Q: What does r²SCAN+rVV10 give for Ga3Bi5 in P3m1?
A: The magnetic moment per atom is 0.00 μB per atom.

Q: What does r2SCAN give for Fe9Al13Ge2 in C2/m?
A: The magnetic moment per atom is 0.00 μB per atom.

Q: What does r2SCAN give for Ti2ON2 in C2/c?
A: The magnetic moment per atom is 0.00 μB per atom.

Q: What does r²SCAN+rVV10 give for ZrCoNi2P in Pmm2 (remark: the magnetic order is undecided)?
A: The magnetic moment per atom is 0.48 μB per atom.

Q: What does r2SCAN give for Al2WN4 in Pc?
A: The magnetic moment per atom is 0.00 μB per atom.

Q: What does r²SCAN+U give for VMoO5 in P4/n?
A: The magnetic moment per atom is 0.00 μB per atom.

Q: What does r2SCAN give for Rb2CuVO4 in Cmc21?
A: The magnetic moment per atom is 0.00 μB per atom.

Task: estimate the r2SCAN result for TiZnSn6 in Pbcm.
Answer: magnetic moment per atom 0.00 μB per atom

Q: What does r2SCAN give for MnTiTe2 in P-3m1?
A: The magnetic moment per atom is 0.00 μB per atom.

Task: estimate the LAK result for Sr4Mg3Zn5P8 in P3m1.
Answer: magnetic moment per atom 0.00 μB per atom

Q: What does r2SCAN give for ordered Zr0.5Ti1.5C in P-3m1 (remark: the magnetic order is undecided)?
A: The magnetic moment per atom is 0.07 μB per atom.

Q: What does r²SCANh give for 2H-LiNbS2?
A: The magnetic moment per atom is 0.00 μB per atom.

Q: What does r2SCAN give for AgScMoO5 in P-4?
A: The magnetic moment per atom is 0.00 μB per atom.

Task: estimate the r²SCAN+U result for Ti2NbO5 in C2/m.
Answer: magnetic moment per atom 0.00 μB per atom

Q: What does r2SCAN give for Ti2CoNi in Pm-3m?
A: The magnetic moment per atom is 0.12 μB per atom.

Q: What does r2SCAN give for Nb16Ni8C3 in R-3m?
A: The magnetic moment per atom is 0.00 μB per atom.

Q: What does r2SCAN give for Co4Ni5 in I4/mmm?
A: The magnetic moment per atom is 1.19 μB per atom.

Task: estimate the r2SCAN result for CrRhGe in P-62m.
Answer: magnetic moment per atom 0.42 μB per atom

Task: estimate the r²SCAN+U+rVV10 result for PbFeO(BO3) in Pnma.
Answer: magnetic moment per atom 0.00 μB per atom

Q: What does r²SCAN+U give for VTeF2 in I41/amd?
A: The magnetic moment per atom is 0.50 μB per atom.

Task: estimate the r2SCAN result for ScCr2Zn in Pmma.
Answer: magnetic moment per atom 0.00 μB per atom

Task: estimate the r2SCAN result for Ba3RhSe5 in P63/mcm.
Answer: magnetic moment per atom 0.00 μB per atom

Task: estimate the r²SCAN+U result for NiTiSiO5 in P1.
Answer: magnetic moment per atom 0.00 μB per atom

Q: What does r2SCAN give for Y2Si5 in Cm?
A: The magnetic moment per atom is 0.00 μB per atom.

Q: What does HSE06 give for Al2TeO6 in P-31m?
A: The magnetic moment per atom is 0.00 μB per atom.

Q: What does r²SCAN+rVV10 give for AgBiRuO4 in P4/nmm (remark: the magnetic order is undecided)?
A: The magnetic moment per atom is 0.08 μB per atom.

Task: estimate the r2SCAN result for TiGa3Si2 in P6322.
Answer: magnetic moment per atom 0.00 μB per atom

Q: What does r2SCAN give for Al3O5 in Immm?
A: The magnetic moment per atom is 0.00 μB per atom.

Q: What does r2SCAN give for MgCdSi in P4/nmm?
A: The magnetic moment per atom is 0.00 μB per atom.

Q: What does HSE06 give for YAg3PdO4 in Pnma?
A: The magnetic moment per atom is 0.00 μB per atom.

Task: estimate the r2SCAN result for BaCoO2 in C2.
Answer: magnetic moment per atom 0.00 μB per atom

Task: estimate the r2SCAN result for TiW4Mn5 in Cmmm.
Answer: magnetic moment per atom 0.00 μB per atom